Simulation summary

[DFT-PBEsol] MgZnSnO4 (Imma), Al substituting for Sn, 1 in 4: lattice parameter a = 5.957 Å, b lattice parameter = 6.113 Å, unit-cell parameter c = 8.714 Å, average bond length at the dopant site (6 nearest neighbors) = 1.956 Å, change in cell volume per atom = -3.427 %
[SevenNet-0 (machine-learned potential)] ZrGa3(100) slab (No. 139), d_slab = 9.7 Å: E_surf = 1.20 J/m²
[DFT (r2SCAN)] PdTeSe (P3m1), (11-20) surface, 9.8 Å film: E_surf = 0.60 J/m²
[DFT-PBE] Au(111) slab, d_slab = 16.8 Å: electronic density of states near the Fermi level (within about 0.2 eV) = 0.307 states/eV per atom
[revPBE] SrTiO3 (No. 160), bismuth dopant on a titanium site, 1 out of 7 (remark: doubtful: it includes the strain energy of another functional's geometry): substitution energy E_sub = 8.94 eV
[DFT-PBEsol] KCdSb (No. 129): calculated energy gap between occupied and unoccupied states = 0.000 eV
[DFT-PBEsol] PdTa2S3Se3, phosphorus dopant on a selenium site (site 1 of 3) in a sheet, 1 out of 9 (remark: doubtful: it includes the strain energy of another functional's geometry): substitution energy E_sub = 1.23 eV
[PET-MAD-S 1.6+D3(BJ) (machine-learned potential)] BiSb3Se4Te2 (No. 6): shear modulus (VRH average) = 18.80 GPa, Hill-averaged Young's modulus = 47.70 GPa
[DFT-PBE] KNa (No. 221): volume = 51.7 Å³ per atom
[PET-OMat-S (machine-learned potential)] BaFe2PAs (I4mm): minimum optical phonon frequency ω_min at the Γ point (imaginary modes negative) = 89.08 cm^-1
[DFT-PBE] Al, neutral carbon interstitial defect, 27-atom cell, μi = μi(pure element) (remark: doubtful: it includes the strain energy of another functional's geometry): defect formation enthalpy ΔHf = 1.47 eV
[DFT (LDA)] graphite (C) (No. 194), substitutional lithium dopant (site 1 of 2), Li doping level: 3.57%: calculated energy gap between occupied and unoccupied states = 0.000 eV